First-principles data

With transition-state theory on RPBE, we obtain for a single Au atom adsorbed on Ni(111) at a biaxial strain of −1.5% (remark: not checked against measurements; only a scale, as the barrier is under 3 kT) a hopping rate per path in the easiest direction at 25 °C of 6.7e+10 s⁻¹, a hopping rate per path in the easiest direction at 100 °C of 1.1e+11 s⁻¹, a hopping rate per path in the easiest direction at 250 °C of 2.1e+11 s⁻¹ and a hopping rate per path in the easiest direction at 400 °C of 3e+11 s⁻¹.

Calculations on an O atom (bonded to 3 In and 1 Ga; 3.04 Å from the defect) at interstitial H (charge +1; as a hydroxyl; nearest metals In at 2.7 Å, In at 2.7 Å, In at 2.8 Å, In at 2.9 Å and In at 3.0 Å) in amorphous indium gallium oxide with an atomic In:Ga ratio of 3:1 with r2SCAN meta-GGA (remark: such values missed their lab check; a learned potential made the glass; includes a lasting rearrangement of the glass) yield a ¹⁷O NMR quadrupolar coupling parameter C_Q of 3.57 MHz and a ηQ of 0.39.

Calculations on Zr incorporated on the La sublattice in A-La₂O₃ (charge 0, spin 1/2, about Cs symmetry, nucleus: O with 1 Zr at 2.15 Å and 3 La at 2.32 to 2.37 Å, 2.15 Å from the atom with the most spin) with r2SCAN on HSE06 geometries (remark: this charge is never the stable one; in a test radical the isotropic part was over 25% off the all-electron value) yield an a_iso(¹⁷O) of -8.80 MHz and a uniaxial hyperfine constant b of the oxygen-17 nucleus (A∥ = a + 2b) of -6.08 MHz.

With r2SCAN meta-GGA, we obtain for an O atom (bonded to 2 In and 1 Ga; 2.86 Å from the defect) at an O vacancy (charge 0; the missing O was bonded to 2 In and 2 Ga; nearest metals Ga at 1.3 Å, In at 1.9 Å, In at 2.2 Å, Ga at 2.6 Å and Ga at 3.6 Å) in amorphous indium gallium oxide with an atomic In:Ga ratio of 1:1 (remark: such values missed their lab check; a learned potential made the glass; the sign means little, as η is near 1) a ¹⁷O NMR quadrupolar coupling parameter C_Q of 3.74 MHz and a ηQ of 0.95.

With PBEsol + a Boltzmann size-effect model, we obtain for GaPtSc (No. 62) (averaged over orientations, single crystal with fully diffuse surfaces) (remark: not checked against measurements; its bulk resistivity comes from a calculation that missed its lab check) an electrical resistivity as a 5 nm thin film at 295 K of 47.4 μΩ·cm, an electrical resistivity as a 10 nm thin film at 295 K of 39.2 μΩ·cm, an electrical resistivity as a 20 nm thin film at 295 K of 35.1 μΩ·cm and an electrical resistivity as a 50 nm thin film at 295 K of 32.7 μΩ·cm.

With r2SCAN molecular dynamics, we obtain for one impact of a neutral 25 eV Kr atom on clean Si(100)-p(2×2) (buckled dimers) + 13.5 F/nm² (incident along the normal, on a line that passes 0.72 Å from F 1.0 Å above the top and 1.81 Å from Si 0.2 Å below the top, slab at 0 K, depths below the host's highest atom, negative above it) (remark: one trajectory, not a mean) a projectile–nearest-atom separation at 1.3 fs of 3.38 Å, a projectile–nearest-atom separation at 9.8 fs of 2.75 Å, a projectile–nearest-atom separation at 18.5 fs of 2.16 Å, a projectile–nearest-atom separation at 27.7 fs of 1.79 Å, a projectile–nearest-atom separation at 29.8 fs of 1.78 Å and a projectile–nearest-atom separation at 40.2 fs of 1.96 Å.

With r2SCAN meta-GGA, we obtain for an added oxygen atom in amorphous Ni₅₀Ta₅₀ (mean over cells, without zero-point energy) (remark: not checked against measurements; the glass itself settled at a site, which makes this unsure; a most stable site has a host atom moved to another place, and a lower one may have been missed; for H in metallic glasses such barriers are mostly above the measured ones; a learned potential made the glass) an activation energy of the diffusion coefficient of 2.11 eV.

Calculations on the reaction TiCl2* → TiCl* + Cl* (further dissociation; following TiCl4 → TiCl3* + Cl* and then TiCl3* → TiCl2* + Cl*; the grafted Ti is bonded to four W of the surface) on pristine W(110) surface (1.13 nm² cell) with rev-vdW-DF2//r2SCAN+rVV10 (remark: not checked against measurements) yield an energy of reaction of 0.67 eV and a reaction energy for forming the product at the most favorable site found of 0.52 eV.

Calculations on an H atom (neighbours Zn at 1.56 Å (which has 3 O), Zn at 1.75 Å (2 O); nearest O at 2.81 and 2.85 Å) at an O vacancy holding one H (charge 0; as H on metal; the missing O was bonded to 1 Ga and 3 Zn; nearest metals Zn at 1.5 Å, Zn at 1.9 Å, Zn at 2.3 Å, Ga at 2.5 Å and In at 3.6 Å) in amorphous In-Ga-Zn oxide (In:Ga:Zn = 1:3:6) with HSE06 on r2SCAN geometries (remark: not checked against measurements; a learned potential made the glass; it may ionize in a larger cell; this form is never the stable one in HSE06) yield an isotropic part of the ¹H hyperfine tensor of 56 MHz, a ¹H hyperfine interaction along the principal axis of weakest coupling of 51.3 MHz, a principal hyperfine parameter Aii of ¹H (second largest in magnitude) of 51.9 MHz and a principal hyperfine parameter Aii of ¹H (largest in magnitude) of 64.7 MHz.

Calculations on an MFM capacitor at V = 0 (film: Pca21 Hf₀.₅Zr₀.₅O₂ (001), both electrodes: IrO₂ (100) with O termination) (8 cation planes thick, ordered alloy, rutile IrO2 strained to fit the film, abrupt single-domain model, polarization counted from cubic fluorite, with 1/2 O added and 1/2 H added for each outermost cation at its top interface, polarized toward the top interface) with LDA on r2SCAN+rVV10 geometries (remark: not checked against measurements; sensitive to spin; the reference film became distorted at an interface) yield a top-interface n-type SBH change from its stoichiometric value of 1.80 eV.

With rev-vdW-DF2, we obtain for the reaction Rh(Me-amd)(CO)2* → Rh(Me-amd)(CO)* + CO* on Rh(111) precovered with 10.2 Si per nm² (1.57 nm² cell, Me-amd: N,N'-dimethylacetamidinate) (remark: this method missed its lab check on clean surfaces' barriers; the surface itself rearranges; the barrier may be too high, as the path starts above the reactants' lowest state) a reaction barrier measured from the adsorbed reactant of 0.95 eV.

Calculations on the reaction O-Si(OEt)3* → O-SiH(OEt)2* + MeCH=O (β-hydride elimination; following O-H* + Si(OEt)4 → O-Si(OEt)3* + EtOH; the grafted Si is bonded to one O of the surface) on α-cristobalite SiO₂(101) surface with a single-silanol density of 4.9 nm⁻² (1.63 nm² cell) with transition-state theory on ωB97M-V//r2SCAN+rVV10 with a CCSD(T) cluster correction (remark: not checked against measurements) yield a decadic logarithm of the kinetic constant for passing over the barrier, k in s⁻¹, at 100 °C of -32.7, a decadic logarithm of the kinetic constant for passing over the barrier, k in s⁻¹, at 200 °C of -23.1, a decadic logarithm of the kinetic constant for passing over the barrier, k in s⁻¹, at 300 °C of -16.8 and a decadic logarithm of the kinetic constant for passing over the barrier, k in s⁻¹, at 400 °C of -12.3.

With r2SCAN+rVV10, we obtain for an Al atom (in CH3Al; bonded to C, and to 3 O of the surface) of the adsorbed product of the step AlMe2* → AlMe* + Me* (earlier: AlMe3 monomer dissociates at its bond to Me) on clean (101̄0) surface of wurtzite ZnO (coverage 0.75 per nm²) (remark: the product may have lower forms) a r(Al-C) of 1.98 Å, a minimum Al–O bond distance to the substrate of 1.76 Å, a maximum Al–O bond distance to the substrate of 1.83 Å and a vertical distance above the highest heavy atom of the adsorbate-free surface of 0.4 Å.

With rev-vdW-DF2, we obtain for HCHO* dissociation to HCO* and H* on the Ru(0001) surface at a Cp precoverage of 1.9 nm⁻² (1.59 nm² cell) (remark: this method missed its lab check on clean surfaces' barriers; a reactant or product has no intact minimum; the clean surface's cell may differ in width) a transition-state destabilisation relative to the clean surface, both energies referenced to the gas (positive = less stable) of 0.00 eV.

With r2SCAN-D4//ωB97X-D3(BJ), we obtain for the gas-phase dissociative ionization e⁻ + HfCl2(NMe2)2 → HfCl2(NMe2) + NMe2⁺ (rearranged) + 2 e⁻ (remark: not checked against measurements) an Eth (thermochemical, 0 K) of 9.92 eV.

With DD-r2SCAN, we obtain for Sc incorporated on the Hf sublattice in ZrHfO₄ (No. 7) (net spin 1 μB at charge 0 and 0 μB at charge -1) (remark: the same atoms are lower as another defect; such values missed their lab check) a vertical transition energy for radiative electron capture, initial charge state 0 of 3.83 eV.

With r2SCAN+rVV10, we obtain for a surface Ge atom (bonded to 3 Ge, and to N of the adsorbate; 0.6 Å below the adsorbate-free surface's top heavy atom; one of 2 alike) beside intact adsorbed Zr(NMe2)4 on bare Ge(100), with buckled dimers (p(2×2)) (coverage 0.78 per nm²) a shortest Ge–Ge bond length of 2.45 Å, a longest Ge–Ge bond length of 2.54 Å and a d(Ge–N_ads) of 2.01 Å.

Calculations on an O atom (of a hydroxyl; neighbours Ga at 1.98 Å (which has 4 O), Zn at 2.05 Å (4 O), In at 2.23 Å (6 O); H at 1.023 Å; 1.02 Å from the defect) at interstitial H (charge +1; as a hydroxyl; nearest metals Zn at 2.4 Å, Ga at 2.5 Å, In at 2.6 Å, In at 2.8 Å and In at 2.9 Å) in amorphous In-Ga-Zn oxide (In:Ga:Zn = 4:1:1) (1 eV broadening, energy scale calibrated to ZnO's measured peak) with r2SCAN with half a core hole (remark: not checked against measurements; a learned potential made the glass) yield an O K-edge absorption intensity at the top of peak 1 of 3 (as a cross section) of 0.84 Mb, an O K-edge absorption cross section at the 2nd of 3 peaks of 1.05 Mb and an O K-edge XANES intensity at the top of peak 3 of 3 (as a cross section) of 1.23 Mb.

With LC-ωPBE-D3(BJ)/SMD//B3LYP-D4, we obtain for the wet-chemical oxidation of the Si-H bond of edge Si(OH)-H on an H-capped Si₁₀ cluster approximating a Si(100) surface, by H₂O₂ with added HCl, in water (3 further explicit waters, etchant at 1 mol/L, its parts already together, multistep oxidation) (remark: this method missed its lab check) a Gibbs free energy barrier at 25 °C (largest rise from the reactants or any preceding minimum) of 123.2 kJ/mol and a common logarithm of the transition-state theory (TST) rate per bond per second with 1 molar pre-associated etchant at 25 °C of -8.8.

With HSE06 hybrid DFT, we obtain for La incorporated on the Hf sublattice in zircon-type HfSiO₄ (net spin 2 μB at charge +1 and 1 μB at charge 0) (remark: from an extrapolated curve; such values missed their lab check) a relaxation energy in charge state 0, from the equilibrium geometry of charge state +1 of 1.65 eV and a Huang–Rhys factor in charge state 0, starting from the geometry of charge state +1 of 47.

With BEEF-vdW on rescaled rev-vdW-DF2 geometries, we obtain for one arsenic atom incorporated on the titanium sublattice of Ti₅Si₃ at 1.1 Å below the Si/Ti-terminated (0001) face (As relaxes off the site) (remark: the same calculation in rev-vdW-DF2 missed its lab check on pure metals) an energy change on replacing one titanium atom with arsenic drawn from gaseous AsH₃ less 3/2 H₂, the removed atom going to solid titanium of 0.92 eV and an E_segr from a like site at 3.8 Å depth to this site (negative if exothermic) of -0.76 eV.

Calculations on a Si dangling bond (backed by three Si, a model of the Pb1 centre) near the interface of SiO₂ on (001)-oriented Si (0.6 Å into the Si from interface 2, total charge 0, reaction: Si-H + H2S → Si-SH + H2) with HSE06 + transition-state theory with a kT/h prefactor (remark: one path at one site in one model; the reactants have a lower arrangement; not checked against measurements) yield a base-10 logarithm of the zero-point-corrected forward rate in s⁻¹ at 125 °C of -4.3 and a base-10 logarithm of the zero-point-corrected forward rate in s⁻¹ at 400 °C of 3.0.

With HSE06 hybrid DFT, we obtain for Au at an interstitial site in inverse spinel SnZn₂O₄ (No. 91) (remark: this charge state isn't settled) a shortest Au–O separation, defect charge +1 of 1.93 Å.

Calculations on SiHCl₃(ads) → SiHCl₂(ads) + Cl(ads) on NbSi₂(101̄2) (Si termination, F precoverage 16.3 nm⁻²) (1.53 nm² cell) with optB88-vdW//rev-vdW-DF2 (remark: the same calculation in rev-vdW-DF2 missed its lab check on clean surfaces' barriers; the surface itself rearranges; the layer has a lower arrangement that the search missed; the barrier may be too high, as the path starts above the reactants' lowest state; the layer rearranges into a higher form than its reference, and a lower one may exist; may include a further rebuilding of the surface) yield a reaction barrier measured from the adsorbed reactant of 4.38 eV.